DFT results

crystal  space group  functional  result
tetragonal AcAg₄Mg₂  I4/mmm  DFT (r2SCAN)  volume per atom 21.7 Å³/atom
trigonal C₃HfWZr  P3m1  DFT (PBEsol)  magnetization M 0.00 μ_B/atom
monoclinic LuO₄Ta  P2/c  hybrid DFT (HSE06)  calculated E_gap 6.04 eV
TcGa2Sn  P42/mnm  r2SCAN+rVV10  dω/dP of the highest-frequency Γ-point mode 3.80 cm⁻¹ per GPa; mode Grüneisen parameter γ_i for the highest zone-centre optical mode 1.33; pressure-induced shift rate of the highest-frequency Raman peak 5.60 cm⁻¹ per GPa; lowest Grüneisen coefficient of Brillouin-zone-centre vibrations with frequencies exceeding 50 cm⁻¹ -2.55; B (hydrostatic compression) 110 GPa; highest zone-centre vibrational wavenumber excluding the longitudinal-optical (LO) shift 314 cm-1